* CaMg2N2 (P-3m1): r²SCAN E_f -0.99 eV/atom
* Zr₂Mg₂C (P-3m1, No. 164): r²SCAN magnetization M 0.00 μB/atom
* Zn15Hf16RuO48 (P1), (1-11) surface: r²SCAN (remark: perhaps lowered by a distortion) surface energy per unit area 1.63 J/m2
* Ga₄IrBa (Pmma, No. 51): r²SCAN ρ_calc 7.93 g/cm^3, energy relative to the most stable decomposition products 36 meV per atom, crystal binding energy relative to isolated atoms 3.94 eV/atom, DOS(EF) 0.33 per eV per atom
* monoclinic lanthanum oxyorthosilicate, (10-1) facet: HSE06, as a correction to r2SCAN ionization energy I from DFT-HSE06 6.92 eV, depth of the HSE06 conduction band minimum below the vacuum level 0.68 eV
* Hf3BO (Pnma): r²SCAN E_f -1.49 eV/atom
* W₃Mg₄O₁₄ (C2/c, No. 15): r2SCAN+U compression modulus 133 GPa
* Zr₉Li₂C₆O₆ (C2/m, No. 12): r²SCAN ρ_calc 5.76 g/cm^3, energy relative to the most stable decomposition products 69 meV per atom, crystal binding energy relative to isolated atoms 7.09 eV/atom, DOS(EF) 0.11 per eV per atom